DFT results

r2SCAN meta-GGA run on monoclinic CuSe2Y in C2/m, #12 finished: E above hull = 3 meV atom⁻¹, cohesive energy of the solid = 4.70 eV per atom, calculated density = 5.56 g/cc [measured: CuSe2Y (trigonal, P-3): density 5.57 g/cm³ (X-ray)]
r2SCAN+rVV10 run on rhombohedral perovskite cesium germanium trichloride finished: u_rms,∥c(Cs, 298 K) = 0.204 angstrom, r.m.s. amplitude of thermal vibration of Cs transverse to the c-axis at T = 298 K = 0.198 angstrom, u_rms,∥c(Ge, 298 K) = 0.135 angstrom, r.m.s. amplitude of thermal vibration of Ge transverse to the c-axis at T = 298 K = 0.137 angstrom, u_rms,∥c(Cl, 298 K) = 0.209 angstrom, r.m.s. amplitude of thermal vibration of Cl transverse to the c-axis at T = 298 K = 0.208 angstrom
r2SCAN+rVV10 run on orthorhombic As2K2Si in Ibam, #72, at a temperature of 300 K finished: 50% quantile of the κ_L-weighted phonon frequency distribution for a 100 nm grain size = 49 cm⁻¹, 90% quantile of the κ_L-weighted phonon frequency distribution for a 100 nm grain size = 215 cm⁻¹
r2SCAN with spin–orbit coupling run on orthorhombic Ba2S5ScY in Cmc21, #36, hole transport finished: (PF/τ)_max (300 K) = 3.7 ×10¹⁰ W/(m K² s), (PF/τ)_max (600 K) = 7.8 ×10¹⁰ W/(m K² s), (PF/τ)_max (900 K) = 11 ×10¹⁰ W/(m K² s)
HSE06 with spin–orbit coupling run on monoclinic Ge2N6Sr5 in C2/c, #15, electrons as charge carriers finished: Seebeck coefficient S at T = 600 K and doping concentration 1e+18 cm⁻³ = -430 μV K⁻¹, Seebeck coefficient S at T = 600 K and doping concentration 1e+19 cm⁻³ = -238 μV K⁻¹, Seebeck coefficient S at T = 600 K and doping concentration 1e+20 cm⁻³ = -83 μV K⁻¹
r2SCAN meta-GGA run on hexagonal CuNd3S7Si in P63, #173, at a temperature of 600 K finished: 50% quantile of the κ_L-weighted phonon frequency distribution for a 100 nm grain size = 45 cm⁻¹, 90% quantile of the κ_L-weighted phonon frequency distribution for a 100 nm grain size = 116 cm⁻¹
r2SCAN+U run on rhombohedral cobalt(II) carbonate in R-3c, #167 finished: maximum phonon frequency = 1552 cm⁻¹, highest longitudinal-optic mode frequency at the Brillouin zone centre = 1552 cm⁻¹, phonon band centre = 571 cm⁻¹, Debye characteristic temperature from the first moment of the phonon spectrum = 1096 K, largest phonon DOS gap = 303 cm⁻¹, ZPE = 106.3 meV atom⁻¹
r2SCAN meta-GGA run on cubic ordered Hf0.25Zr0.75C in Pm-3m, #221 finished: maximum phonon frequency = 684 cm⁻¹, phonon band centre = 370 cm⁻¹, Debye characteristic temperature from the first moment of the phonon spectrum = 710 K, largest phonon DOS gap = 69 cm⁻¹, ZPE = 68.8 meV atom⁻¹, specific heat capacity at constant volume c_V (T = 298 K) = 0.301 J/g·K
r2SCAN meta-GGA run on rhombohedral sodium yttrium sulfide in R-3m, #166 finished: root-mean-square displacement of Na along one axis at 0 K = 0.072 angstrom, root-mean-square displacement of Y along one axis at 0 K = 0.040 angstrom, root-mean-square displacement of S along one axis at 0 K = 0.052 angstrom
r2SCAN meta-GGA run on triclinic Ga3N5Sr3 in P-1, #2 (remark: without LO-TO splitting) finished: highest optical phonon frequency at Γ = 715 cm⁻¹
r2SCAN meta-GGA run on rhombohedral Ba2LaO6Sb in R-3, #148 (remark: without LO-TO splitting) finished: highest optical phonon frequency at Γ = 721 cm⁻¹
r2SCAN meta-GGA run on CaZn(CO3)2 in R-3, at 600 K finished: cubic anharmonic force as a percentage of the harmonic force at classical thermal displacements = 19, Γ_4ph as a percentage of Γ_total for heat-carrying phonons = 22, percentage of κ_lat carried by phonon coherences = 27